{"compound": "tetragonal (P42/nmc) HfO2 with Y on 12.5% of the cation sites and charge-compensating vacancies on 3.12% of the O sites, the dopants clustered on neighbouring sites", "system": "Hf28Y4O62 periodic cell, no epitaxial constraint, relaxed lattice", "method": "HSE06 on r2SCAN+rVV10 geometries", "remark": "the same calculation in r2SCAN+rVV10 missed its lab check", "ΔE vs. Pca2_1 [meV per formula unit]": -1.3}
{"compound": "monoclinic (P21/c) HfO2 with Eu on 6.25% of the cation sites and compensating vacancies on 1.56% of the O sites", "system": "stress-free, one quasi-random Hf30Eu2O63 cell", "method": "HSE06 on r2SCAN+rVV10 geometries", "remark": "not checked against measurements", "ΔE vs. Pca2_1 [meV per formula unit]": -58.0}
{"compound": "(Sc, P)-codoped t-Hf0.5Zr0.5O2 (P42/nmc) with dopants on 9.38% and 9.38% of cation sites, respectively", "system": "0 GPa, Hf13Zr13Sc3P3O64 quasirandom supercell, single configuration", "method": "PBEsol", "remark": "the same calculation in r2SCAN+rVV10 missed its lab check; the tetragonal cell is distorted, and is tetragonal only on average", "ΔE vs. Pca2_1 [meV per formula unit]": -126.1}
{"compound": "aluminum and tungsten co-doped o-HfO2 (Pbcn), dopant contents 12.5% Al and 6.25% W of cation sites", "system": "0 GPa, Hf26Al4W2O64 quasirandom supercell, single configuration", "method": "HSE06 on r2SCAN+rVV10 geometries", "remark": "not checked against measurements", "ΔE vs. Pca2_1 [meV per formula unit]": -72.7}
{"compound": "monoclinic (P21/c) Hf0.5Zr0.5O2 with La on 3.12% of the cation sites and P on 3.12% of the cation sites", "system": "stress-free, one quasi-random Hf15Zr15LaPO64 cell", "method": "r2SCAN+rVV10", "remark": "not checked against measurements", "ΔE vs. Pca2_1 [meV per formula unit]": -14.5}
{"compound": "tetragonal (P42/nmc) Hf0.75Zr0.25O2 with Si on 3.12% of the cation sites", "system": "stress-free, one quasi-random Hf23Zr8SiO64 cell", "method": "HSE06 on r2SCAN+rVV10 geometries", "remark": "the same calculation in r2SCAN+rVV10 missed its lab check; the tetragonal cell is distorted, and is tetragonal only on average", "ΔE vs. Pca2_1 [meV per formula unit]": 8.5}
{"compound": "tetragonal (P42/nmc) ZrO2:V,N with V at a cation-site fraction of 6.25% and N at an anion-site fraction of 3.12%", "system": "0 GPa, Zr30V2O62N2 quasirandom supercell, single configuration", "method": "HSE06 on r2SCAN+rVV10 geometries", "remark": "the same calculation in r2SCAN+rVV10 missed its lab check", "ΔE vs. Pca2_1 [meV per formula unit]": 10.6}
{"compound": "monoclinic P21/c HfO2 co-doped with Sc (6.25%) and P (6.25%) on the cation sublattice", "system": "0 GPa, Hf28Sc2P2O64 quasirandom supercell, single configuration", "method": "r2SCAN+rVV10", "remark": "not checked against measurements", "ΔE vs. Pca2_1 [meV per formula unit]": -57.9}
{"compound": "antipolar orthorhombic ZrO2 (Pbca) with 3.12% of the cations replaced by Y and 1.56% of the anions by H", "system": "0 GPa, Zr31YO63H quasirandom supercell, single configuration", "method": "HSE06 on r2SCAN+rVV10 geometries", "remark": "not checked against measurements", "ΔE vs. Pca2_1 [meV per formula unit]": -5.2}
{"compound": "(Sc, V)-codoped t-ZrO2 (P42/nmc) with dopants on 9.38% and 9.38% of cation sites, respectively", "system": "0 GPa, Zr26Sc3V3O64 quasirandom supercell, single configuration", "method": "LDA", "remark": "the same calculation in r2SCAN+rVV10 missed its lab check", "ΔE vs. Pca2_1 [meV per formula unit]": -34.3}
{"compound": "magnesium-doped Hf0.75Zr0.25O2, monoclinic P21/c polymorph, 3.12% cation-site substitution, 1.56% of O sites vacant as compensation", "system": "0 GPa, Hf23Zr8MgO63 quasirandom supercell, single configuration", "method": "HSE06 on r2SCAN+rVV10 geometries", "remark": "not checked against measurements", "ΔE vs. Pca2_1 [meV per formula unit]": -66.7}
{"compound": "tetragonal (P42/nmc) phase of HfO2 doped with Tb on 12.5% of cation sites, with 3.12% of the O sites vacant for charge compensation", "system": "0 GPa, Hf28Tb4O62 quasirandom supercell, single configuration", "method": "HSE06 on r2SCAN+rVV10 geometries", "remark": "the same calculation in r2SCAN+rVV10 missed its lab check; the tetragonal cell is distorted, and is tetragonal only on average", "ΔE vs. Pca2_1 [meV per formula unit]": -11.3}
{"compound": "monoclinic P21/c HfO2 co-doped with Y (6.25%) and W (3.12%) on the cation sublattice", "system": "0 GPa, Hf29Y2WO64 quasirandom supercell, single configuration", "method": "r²SCAN", "remark": "not checked against measurements", "ΔE vs. Pca2_1 [meV per formula unit]": -52.3}
{"compound": "antipolar orthorhombic (Pbca) ZrO2 with Se on 1.56% of the anion sites", "system": "Zr32O63Se periodic cell, no epitaxial constraint, relaxed lattice", "method": "LDA", "remark": "not checked against measurements", "ΔE vs. Pca2_1 [meV per formula unit]": -15.3}
{"compound": "antipolar orthorhombic ZrO2 (Pbca) with 12.5% of the cations replaced by V and 6.25% of the anions by N", "system": "0 GPa, Zr28V4O60N4 quasirandom supercell, single configuration", "method": "LDA", "remark": "not checked against measurements; the polar phase is strongly distorted; a more distorted form of the stress-free polar phase is lower", "ΔE vs. Pca2_1 [meV per formula unit]": 11.5}
{"compound": "antipolar Pbca phase of ZrO2 with K substituted on 6.25% of the cation sites and 4.69% of the O sites vacant for charge compensation", "system": "0 GPa, Zr30K2O61 quasirandom supercell, single configuration", "method": "r²SCAN", "remark": "not checked against measurements; a more distorted form of the stress-free polar phase is lower", "ΔE vs. Pca2_1 [meV per formula unit]": -20.8}
{"compound": "(Mg, Ta)-codoped t-Hf0.5Zr0.5O2 (P42/nmc) with dopants on 3.12% and 6.25% of cation sites, respectively", "system": "0 GPa, Zr15Hf14Ta2MgO64 quasirandom supercell, single configuration", "method": "r²SCAN", "remark": "the same calculation in r2SCAN+rVV10 missed its lab check; the tetragonal cell is distorted, and is tetragonal only on average", "ΔE vs. Pca2_1 [meV per formula unit]": 46.9}
{"compound": "non-polar orthorhombic (Pbcn) HfO2 with S on 6.25% of the anion sites", "system": "Hf32O60S4 periodic cell, no epitaxial constraint, relaxed lattice", "method": "r²SCAN", "remark": "not checked against measurements", "ΔE vs. Pca2_1 [meV per formula unit]": -34.5}
{"compound": "(Y, P)-codoped t-HfO2 (P42/nmc) with dopants on 6.25% and 6.25% of cation sites, respectively", "system": "0 GPa, Hf28Y2P2O64 quasirandom supercell, single configuration", "method": "PBEsol", "remark": "the same calculation in r2SCAN+rVV10 missed its lab check; the tetragonal cell is distorted, and is tetragonal only on average", "ΔE vs. Pca2_1 [meV per formula unit]": -86.6}
{"compound": "(Sc, P)-codoped t-Hf0.5Zr0.5O2 (P42/nmc) with dopants on 3.12% and 3.12% of cation sites, respectively", "system": "0 GPa, Hf15Zr15ScPO64 quasirandom supercell, single configuration", "method": "HSE06 on r2SCAN+rVV10 geometries", "remark": "the same calculation in r2SCAN+rVV10 missed its lab check", "ΔE vs. Pca2_1 [meV per formula unit]": -17.2}
{"compound": "antipolar orthorhombic (Pbca) ZrO2 with S on 6.25% of the anion sites", "system": "Zr32O60S4 periodic cell, no epitaxial constraint, relaxed lattice", "method": "HSE06 on r2SCAN+rVV10 geometries", "remark": "not checked against measurements", "ΔE vs. Pca2_1 [meV per formula unit]": -25.4}
{"compound": "antipolar orthorhombic (Pbca) HfO2 with Sc on 3.12% of the cation sites and H on 1.56% of the anion sites", "system": "stress-free, one quasi-random Hf31ScO63H cell", "method": "PBEsol", "remark": "not checked against measurements", "ΔE vs. Pca2_1 [meV per formula unit]": -15.3}
{"compound": "tetragonal (P42/nmc) phase of Hf0.5Zr0.5O2 doped with Pr on 6.25% of cation sites, with 1.56% of the O sites vacant for charge compensation", "system": "0 GPa, Hf15Zr15Pr2O63 quasirandom supercell, single configuration", "method": "LDA", "remark": "the same calculation in r2SCAN+rVV10 missed its lab check; the tetragonal cell is distorted, and is tetragonal only on average", "ΔE vs. Pca2_1 [meV per formula unit]": 6.7}
{"compound": "monoclinic P21/c HfO2 co-doped with Mg (6.25%) and W (6.25%) on the cation sublattice", "system": "0 GPa, Hf28Mg2W2O64 quasirandom supercell, single configuration", "method": "r2SCAN+rVV10", "remark": "not checked against measurements", "ΔE vs. Pca2_1 [meV per formula unit]": -38.8}
{"compound": "antipolar orthorhombic (Pbca) Hf0.75Zr0.25O2 with Ca on 3.12% of the cation sites and compensating vacancies on 1.56% of the O sites", "system": "stress-free, one quasi-random Hf23Zr8CaO63 cell", "method": "HSE06 on r2SCAN+rVV10 geometries", "remark": "not checked against measurements", "ΔE vs. Pca2_1 [meV per formula unit]": -12.0}
{"compound": "antiferroelectric orthorhombic (Pbca) ZrO2 doped with carbon at 1.56% of the anion sites and compensated by vacancies at 1.56% of the oxygen sites", "system": "Zr32CO62 periodic cell, no epitaxial constraint, relaxed lattice", "method": "r2SCAN+rVV10", "remark": "not checked against measurements", "ΔE vs. Pca2_1 [meV per formula unit]": -9.2}